DFT results

With PBEsol, we obtain for the (110) surface of Ga2AlSb3 [C2221] (17.4 Å film) a surface energy σ of 0.83 J/m^2.
With PBEsol, we obtain for the (0001) surface of EuCd2As2 [P-3m1] (21.3 Å film) a surface energy σ of 0.54 J/m^2.
Calculations on the (100) surface plane of orthorhombic perovskite MgGeO$_3$ (5.1 Å thick film) with rigid-ion Morse (force field) yield a surface energy σ of 1.75 J/m^2.
Calculations on the (001) surface plane of rock-salt PbSe [Fm$\bar{3}$m] (6.2 Å thick film) with PBE (remark: doubtful: it includes the strain energy of another functional's geometry) yield a surface energy σ of 0.12 J/m^2.
With PBEsol, we obtain for the (100) surface plane of Hf1 O4 Ti1 [C2/m] (10.0 Å thick film) a surface energy σ of 1.27 J/m^2.
Calculations on the (100) surface of WIrO4 [Cmmm] (9.8 Å film) with PBEsol yield a surface energy σ of 1.90 J/m^2.
With r2SCAN, we obtain for the (110) surface plane of Ta1 W1 [Cmme] (7.9 Å thick film) a surface energy σ of 3.37 J/m^2.
With PBEsol, we obtain for the (010) surface of TiMoCo [Ima2] (8.8 Å film) a surface energy σ of 2.91 J/m^2.